Computed values

r²SCAN, with a core hole run on NdNi2Sb2 (P4/nmm), element: Ni finished: average Ni 2p3/2 binding energy (core-hole method) = 852.43 eV, range of Ni 2p3/2 core-level binding energies across sites = 0.45 eV